intermetallic Co6PtNi (space group C2/m, #12), ε_[100] = -1.2%, uniaxial by PET-OMat-S (machine-learned potential) → V/N 11.5 Å3/atom
ZnSiO3 (space group R-3c, #167) by DFT-HSE06 → E_f -2.17 eV per atom [expt.: ZnSiO3 (phase not stated): formation enthalpy -1262 kJ/mol, or -2.616 eV/atom]